Simulation summary

Compound & Symmetry & Functional & Lowest zone-centre optic mode frequency (negative when imaginary) [cm^-1] \\
\hline
Ta2WN3 & P-62m & MACE-MPA-0 (machine-learned potential) & 54.41 \\